| formula | system | method | remark | lowest-energy charge state over the entire Si0.75Ge0.25 bandgap [e] |
|---|---|---|---|---|
| a Si dangling bond (backed by three O) with added SH near the interface of SiO2 on Si0.75Ge0.25(110) strained to Si | 4.3 Å into the amorphous SiO2 from interface 2 | DFT-HSE06 | one site in one model; shallow levels aren't counted; a lower structure may be missing | 0.00 |
| interstitial oxygen near the interface of a HfO2/SiO2 stack on Si0.75Ge0.25(001) strained to the Si lattice | 6.6 Å into the Si0.75Ge0.25 from interface 4, the lower (001) face of Si0.75Ge0.25 against SiO2, bonded to 2 Si at charge 0 | DFT-HSE06 | one site in one model; shallow levels aren't counted | 0.00 |